Computed values

Calculations on the reaction CoCp(CO)2 → Co(C5H5)(CO)* + CO (CoCp(CO)2 = dicarbonyl(cyclopentadienyl)cobalt) on OH-terminated amorphous HfO2 (6.7 OH nm⁻²) (lateral cell area: 1.19 nm²) with optB88-vdW//r²SCAN+rVV10 (remark: r2SCAN+rVV10 missed its lab check on barriers; a higher saddle may lie on the way; one patch of a glass that a learned potential made; other bonds change too; the saddle may be that of another motion) yield an activation barrier relative to the adsorbed state of 1.59 eV and a transition-state energy relative to the separated reactants of 0.56 eV. With r²SCAN+rVV10, we obtain for the reaction Ru(dmbd)(CO)3 → C9H9O3Ru* + H* (by C-H scission, on the surface's metal atoms; Ru(dmbd)(CO)3 = tricarbonyl(2,3-dimethylbutadiene)ruthenium) on bare TaN(100) (cubic, distorted) (lateral cell area: 1.54 nm²) (remark: this method missed its lab check on barriers; a structure isn't fully relaxed; includes a rearrangement of the surface; its electronic state is in doubt; other bonds change too; the adsorbed molecule has a nearly broken bond; the ideal slab's distortion is peculiar to this cell) an activation barrier relative to the adsorbed state of 1.33 eV. With rev-vdW-DF2//r²SCAN+rVV10, we obtain for the reaction [C2H5O]* + RuCp2 → C5H5* + [C2H5O]Ru(C5H5) (RuCp2 = bis(cyclopentadienyl)ruthenium) at a full inhibitor layer of ethanol (bound by EtOH → C2H5O* + ½ H2; 5.7 per nm²) on bare Ru(0001) (1.57 nm² cell) (remark: not checked against measurements; a lower path may exist; from a constrained structure, not a true saddle) an activation barrier relative to the adsorbed state of 3.70 eV. Calculations on the reaction N-H* + Ru(EtCp)2 → N-Ru(EtCp)* + EtCpH (Ru(EtCp)2 = bis(ethylcyclopentadienyl)ruthenium) on amorphous Si3N4 with 4.3 F and 4.3 NH per nm² (1.16 nm² cell) with HSE06-D3(BJ)//r²SCAN+rVV10 (remark: r2SCAN+rVV10 missed its lab check on barriers; crowded by its periodic images; its edge-sharing tetrahedra may be unusually reactive; one patch of a glass that a learned potential made; the slab has a lower form) yield an activation barrier relative to the adsorbed state of 2.71 eV. With optB88-vdW//r²SCAN+rVV10, we obtain for the reaction [C4H9O3P]H* + MoF6 → [C4H9O3P]MoF5* + HF at a full inhibitor layer of butylphosphonic acid (bound by BuPO3H2 → PC4H10O3* + ½ H2; 5.9 per nm²) on bare Mo(110) (1.54 nm² cell) (remark: not checked against measurements; from a constrained structure, not a true saddle; its electronic state is in doubt; the adsorbed precursor is ionized, so this holds only at about one per cell) an activation barrier relative to the adsorbed state of 4.79 eV. With optB88-vdW//r²SCAN+rVV10, we obtain for the reaction MoF4(μ-O)* + H2 → MoHF3(μ-O)* + HF on Si(100)-(2×1), with one H on each dimer atom, carrying the product of MoOF4 → MoOF4* (with new covalent bonds, with further changes of bonds) (lateral cell area: 1.18 nm²) (remark: not checked against measurements; a higher saddle may lie on the way; other bonds change too; the precursor's own reaction is doubtful; the saddle may be that of another motion) an activation barrier relative to the adsorbed state of 0.84 eV, a transition-state energy relative to the separated reactants of 0.77 eV and a greatest barrier out of a local minimum on the reaction path of 1.33 eV. With ωB97M-V//r²SCAN+rVV10, we obtain for the reaction Mo(CO)6 → Mo(CO)5* + CO on Si0.5Ge0.5(100) whose mixed Si-Ge dimers bear OH on Si and H on Ge, on alternating sides of the row (lateral cell area: 1.22 nm²) (remark: r2SCAN+rVV10 missed its lab check on barriers; one random arrangement of the alloy) an activation barrier relative to the adsorbed state of 1.34 eV and a transition-state energy relative to the separated reactants of 0.66 eV. Calculations on the reaction SiMe2(nOct)(NMe2) → C12H28NSi* + H* (by C-H scission, on the surface's metal atoms; SiMe2(nOct)(NMe2) = (dimethylamino)dimethyl(octyl)silane) on bare TiN(100) (1.78 nm² cell) with RPBE//r²SCAN+rVV10 (remark: r2SCAN+rVV10 missed its lab check on barriers; crowded by its periodic images) yield an activation barrier relative to the adsorbed state of 2.01 eV and a transition-state energy relative to the separated reactants of 3.11 eV. Calculations on the reaction Ru(tmm)(CO)3 → Ru(tmm)(CO)2* + CO* (Ru(tmm)(CO)3 = tricarbonyl(trimethylenemethane)ruthenium) on bare W2N(001) with the tetragonal β-Mo2N structure (lateral cell area: 1.46 nm²) with optB88-vdW//r²SCAN+rVV10 (remark: r2SCAN+rVV10 missed its lab check on barriers; an unconfirmed saddle; its electronic state is in doubt; the adsorbed molecule has a nearly broken bond; the saddle may be that of another motion; the slab has a lower form) yield an activation barrier relative to the adsorbed state of 0.75 eV. With ωB97M-V//r²SCAN+rVV10, we obtain for the reaction Ru(EtCp)* + H2 → RuH* + EtCpH on O-Ru(EtCp)*-modified a-Al2O3 (7.2 OH per square nanometre), the chemisorbed product of O-H* + Ru(EtCp)(NC4H4) → O-Ru(EtCp)* + pyrrole (lateral cell area: 1.11 nm²) (remark: not checked against measurements; from a constrained structure, not a true saddle; one patch of a glass that a learned potential made; the precursor's own reaction is doubtful; the reference surface relaxed to a lower form; the slab has a lower form) an activation barrier relative to the adsorbed state of 0.97 eV and a transition-state energy relative to the separated reactants of 0.67 eV. Calculations on the reaction Ru(cymene)(chd) → Ru(chd)* + cymene* (Ru(cymene)(chd) = (1,3-cyclohexadiene)(p-cymene)ruthenium) on bare (111) face of platinum (lateral cell area: 1.07 nm²) with optB88-vdW//r²SCAN+rVV10 (remark: r2SCAN+rVV10 missed its lab check on barriers; crowded by its periodic images; from a constrained structure, not a true saddle; its electronic state is in doubt; the adsorbed molecule has a nearly broken bond) yield an activation barrier relative to the adsorbed state of 0.38 eV. With r²SCAN+rVV10, we obtain for the reaction Mo(PhEt)(PhEt·H)* + H2 → MoH(PhEt)(PhEt·H)* + H* (with that H on an atom that held the fragment) on a-Ta2O5 (4.7 OH/nm²) bearing O-Mo(PhEt)(PhEt·H)* formed by O-H* + Mo(PhEt)2 → O-Mo(PhEt)(PhEt·H)* (lateral cell area: 1.27 nm²) (remark: not checked against measurements; a higher saddle may lie on the way; a lower path may exist; includes a rearrangement of the surface; one patch of a glass that a learned potential made; the adsorbed and transition states count from slightly different forms of the surface; the precursor's own reaction is doubtful; the reference surface isn't in its lowest form; the slab has a lower form; the surface rearranged as it relaxed) an activation barrier relative to the adsorbed state of 1.36 eV. With optB88-vdW//r²SCAN+rVV10, we obtain for the reaction RuCp2 → Ru(C5H5)* + C5H5* (opening one of the surface's Si-O bonds; RuCp2 = bis(cyclopentadienyl)ruthenium) on Si-CH3-terminated amorphous SiO2 (4.1 groups per nm²) (lateral cell area: 1.45 nm²) (remark: r2SCAN+rVV10 missed its lab check on barriers; may include the release of crowding strain; one patch of a glass that a learned potential made; the saddle may be that of another motion; the slab may have a lower form) an activation barrier relative to the adsorbed state of 4.32 eV and a transition-state energy relative to the separated reactants of 3.64 eV. Calculations on the reaction C2H5O* → C2H4O + H* at a full inhibitor layer of ethanol (bound by EtOH + OH* → C2H5O* + H2O; 5.7 per nm²) on wurtzite CoO(0001) with 5.7 bridging OH per nm² (a model of cobalt's native oxide) (1.40 nm² cell) with rev-vdW-DF2//r²SCAN+rVV10 (remark: r2SCAN+rVV10 missed its lab check on layers' densities and losses; an unconfirmed saddle; the saddle may be that of another motion; this method nearly closes the oxide's gap) yield an activation barrier of 1.08 eV. With optB88-vdW//r²SCAN+rVV10, we obtain for the reaction Hf(NMe2)4 → C8H23HfN4* + H* (by C-H scission; Hf(NMe2)4 = tetrakis(dimethylamido)hafnium) at a full inhibitor layer of phenol (bound by phenol → C6H5O* + ½ H2; 2.7 per nm²), less one molecule per cell, on bare (110) face of tungsten (lateral cell area: 1.48 nm²) (remark: not checked against measurements; an unconfirmed saddle; its electronic state is in doubt) an activation barrier relative to the adsorbed state of 0.72 eV. With HSE06-D3(BJ)//r²SCAN+rVV10, we obtain for the reaction O-H* + Mo(MeCp)(CO)2(NO) → O-Mo(CO)2(NO)* + MeCpH (Mo(MeCp)(CO)2(NO) = dicarbonyl(methylcyclopentadienyl)(nitrosyl)molybdenum) on OH-terminated a-MoO3 (4.1 OH/nm²) as a model for molybdenum native oxide (lateral cell area: 1.46 nm²) (remark: r2SCAN+rVV10 missed its lab check on barriers; a higher saddle may lie on the way; a lower path may exist; a spin crossing wasn't calculated; one patch of a glass that a learned potential made) an activation barrier relative to the adsorbed state of 1.17 eV and a transition-state energy relative to the separated reactants of 0.11 eV.